Simulation summary

[HSE06 (partly with r2SCAN force constants) + T-matrix and Boltzmann transport] B1 magnesium oxide, B substitutional on O (B_{O}), neutral charge state, spin moment 3 μB, defect density 1×10²⁰ cm⁻³, within the RTA at 300 K (remark: the same calculation in r2SCAN missed its lab check; leaves out scattering by the defect's spin or reorientation): upper cutoff frequency for 50% of the cumulative phonon thermal conductivity = 5.7 THz, mean free path below which phonons carry 50% of the heat = 41 nm
[PBEsol (partly with r2SCAN force constants) + T-matrix and Boltzmann transport] 4H-silicon carbide, Zn substitutional on Si (Zn_{Si}), polytype 4H, h-type Si site, defect charge -1, unpaired electrons: 1, carrier scattering omitted, 1E20 defects/cm3, temperature 300 K, relaxation-time approx. (remark: the same calculation in r2SCAN missed its lab check on dopants that give free carriers; the defect's scattering is probably a little low; leaves out scattering by the defect's spin or reorientation; rough, as its electronic state depends on the k-points; sensitive to a small gap between the defect's levels): upper cutoff frequency for 50% of the cumulative phonon thermal conductivity = 2.6 THz, mean free path below which phonons carry 50% of the heat = 1500 nm
[r2SCAN + T-matrix and Boltzmann transport] c-indium oxide, Bi substitutional on In (Bi_{In}), C2 site of the In sublattice, net charge +2, 1x10^20 defects per cm^3, RTA solution at 300 K, ignoring scattering by free electrons and holes (remark: this method missed its lab check on dopants that give free carriers; the defect's scattering is probably a little low): upper cutoff frequency for 50% of the cumulative phonon thermal conductivity = 1.5 THz, mean free path below which phonons carry 50% of the heat = 130 nm
[r2SCAN + T-matrix and Boltzmann transport] wurtzite gallium nitride (space group P6₃mc), Al interstitial (Alᵢ), charge state +1, free-carrier scattering neglected, defect concentration 1 × 10²⁰ cm⁻³, T = 300 K, RTA (remark: this method missed its lab check on dopants that give free carriers; the defect's scattering is probably a little low): upper cutoff frequency for 50% of the cumulative phonon thermal conductivity = 2.5 THz, mean free path below which phonons carry 50% of the heat = 370 nm
[HSE06 (partly with r2SCAN force constants) + T-matrix and Boltzmann transport] zinc-blende InP (space group F-43m), W on In's site, neutral, 1 unpaired electron, 1e20 defects/cm³, 300 K, relaxation-time approximation (remark: the same calculation in r2SCAN missed its lab check; leaves out scattering by the defect's spin or reorientation; from a small supercell, whose images affect the defect strongly): upper cutoff frequency for 50% of the cumulative phonon thermal conductivity = 1.3 THz, mean free path below which phonons carry 50% of the heat = 530 nm
[HSE06 (partly with r2SCAN force constants) + T-matrix and Boltzmann transport] diamond-cubic germanium (space group Fd3̄m), P interstitial (Pᵢ), charge state -1, free-carrier scattering neglected, defect concentration 1 × 10²⁰ cm⁻³, T = 300 K, RTA (remark: the same calculation in r2SCAN missed its lab check on dopants that give free carriers; rough, as its electronic state depends on the k-points; rough, as an atom is too loosely held to be harmonic): upper cutoff frequency for 50% of the cumulative phonon thermal conductivity = 0.96 THz, mean free path below which phonons carry 50% of the heat = 1200 nm
[HSE06 (partly with r2SCAN force constants) + T-matrix and Boltzmann transport] beta-Si3N4 (space group P63/m), Hf on Si's site, charge -2, no free-carrier scattering, 1e20 defects/cm³, 300 K, relaxation-time approximation (remark: the same calculation in r2SCAN missed its lab check on dopants that give free carriers; the defect's scattering is probably a little low; this method makes the pure crystal's conductivity far too high): upper cutoff frequency for 50% of the cumulative phonon thermal conductivity = 2.6 THz, mean free path below which phonons carry 50% of the heat = 77 nm
[HSE06 (partly with r2SCAN force constants) + T-matrix and Boltzmann transport] alpha-Al2O3 (space group R-3c), V on Al's site, neutral, 2 unpaired electrons, 1e20 defects/cm³, 300 K, relaxation-time approximation (remark: the same calculation in r2SCAN missed its lab check; leaves out scattering by the defect's spin or reorientation): upper cutoff frequency for 50% of the cumulative phonon thermal conductivity = 4.6 THz, mean free path below which phonons carry 50% of the heat = 53 nm
[HSE06 (partly with r2SCAN force constants) + T-matrix and Boltzmann transport] wurtzite InN (space group P63mc), Ti on In's site, charge +1, no free-carrier scattering, 1e20 defects/cm³, 300 K, relaxation-time approximation (remark: the same calculation in r2SCAN missed its lab check on dopants that give free carriers; the defect's scattering is probably a little low; from a small supercell, whose images affect the defect strongly): upper cutoff frequency for 50% of the cumulative phonon thermal conductivity = 1.7 THz, mean free path below which phonons carry 50% of the heat = 500 nm
[PBEsol (partly with r2SCAN force constants) + T-matrix and Boltzmann transport] monoclinic HfO2 (space group P21/c), Ni on Hf's site, charge -2, 2 unpaired electrons, no free-carrier scattering, 1e20 defects/cm³, 300 K, relaxation-time approximation (remark: the same calculation in r2SCAN missed its lab check on dopants that give free carriers; the defect's scattering is probably a little low; leaves out scattering by the defect's spin or reorientation; the host's anharmonic force constants fit less well than usual): upper cutoff frequency for 50% of the cumulative phonon thermal conductivity = 2.1 THz, mean free path below which phonons carry 50% of the heat = 36 nm
[PBEsol (partly with r2SCAN force constants) + T-matrix and Boltzmann transport] rutile germanium dioxide, H interstitial (Hᵢ), charge state +1, free-carrier scattering neglected, defect concentration 1 × 10²⁰ cm⁻³, T = 300 K, RTA (remark: the same calculation in r2SCAN missed its lab check on dopants that give free carriers; the defect's scattering is probably a little low): upper cutoff frequency for 50% of the cumulative phonon thermal conductivity = 3.8 THz, mean free path below which phonons carry 50% of the heat = 60 nm
[PBEsol (partly with r2SCAN force constants) + T-matrix and Boltzmann transport] gallium antimonide-I, H substitutional on Sb (H_{Sb}), 1×10²⁰ cm⁻³ neutral defects, hydrogen relaxed off-site into a vacancy–interstitial-like configuration, at 300 K in the relaxation time approximation (remark: the same calculation in r2SCAN missed its lab check; from a small supercell, whose images affect the defect strongly; the host's gap nearly or wholly closes in this functional; rough, as an atom is too loosely held to be harmonic): upper cutoff frequency for 50% of the cumulative phonon thermal conductivity = 0.74 THz, mean free path below which phonons carry 50% of the heat = 77 nm